{"formula": "titanium nickel nitride (Ti₃NiN)", "sg": "#63", "case": "(130)-oriented surface", "xc": "r2SCAN meta-GGA", "r2SCAN energy change on adsorption of H₂O without dissociation [eV]": -0.93}
{"formula": "YMgGa intermetallic", "sg": "#189", "case": "(112̄1)-oriented surface", "xc": "the study of adsorption in HSE06 (starting from r²SCAN's structures)", "hybrid-DFT (HSE06) adsorption energy for *Cl [eV]": -2.881}
{"formula": "hafnium telluride (Hf₃Te₄)", "sg": "#12", "xc": "r²SCAN+rVV10", "shear modulus [GPa]": 40, "modulus of elasticity in tension [GPa]": 102}
{"formula": "Y₃Si₆N₁₁", "sg": "#100", "case": "zinc at an interstitial site (Znᵢ)", "xc": "r²SCAN, against HSE06's band edges", "donor ionization energy [eV]": 1.63, "energy separation between the deepest defect level and the nearest band edge [eV]": 1.63}
{"formula": "In₂AgSbTe₂", "sg": "#8", "xc": "HSE06 hybrid DFT", "theoretical Eg^dir [eV]": 0.64, "theoretical fundamental gap including spin–orbit effects [eV]": 0.45}
{"formula": "IrZn₄ intermetallic", "sg": "#87", "xc": "r2SCAN meta-GGA", "bulk modulus B [GPa]": 140}
{"formula": "palladium copper silicide (Pd₄Cu₅Si)", "sg": "#2", "case": "(201)-oriented surface", "xc": "r2SCAN meta-GGA", "E_vac − EF [eV]": 4.8}
{"formula": "YAg₄Al₂ intermetallic", "sg": "#139", "case": "neutral yttrium vacancy (V_Y)", "xc": "r²SCAN with the RPA's correction", "RPA-corrected yttrium vacancy formation energy [eV]": 2.80}
{"formula": "hafnium niobium boride (HfNbB₃)", "sg": "#63", "case": "(111)-oriented surface", "xc": "r2SCAN meta-GGA", "E_vac − EF [eV]": 4.0}
{"formula": "Sn₈Ge₁₅VO₄₈", "sg": "#1", "xc": "r2SCAN meta-GGA", "remark": "the magnetic order is undecided", "maximum magnetic moment on an individual atom [μB]": 0.69, "saturation magnetisation μ_0M_s [T]": 0.01, "ferromagnetic stabilization energy relative to the lowest competing magnetic order [meV per magnetic atom]": 0.0}
{"formula": "HePd₂₈Au₂₀", "sg": "#123", "case": "spin-unpolarized", "xc": "r2SCAN meta-GGA", "density ρ [g/cm³]": 14.82, "cohesive energy [eV per atom]": 3.75, "DOS at the Fermi level [per eV per atom]": 0.857}
{"formula": "KAg7Mg16Al8Te32", "sg": "I-42m", "xc": "HSEsol", "theoretical energy band gap [eV]": 2.6}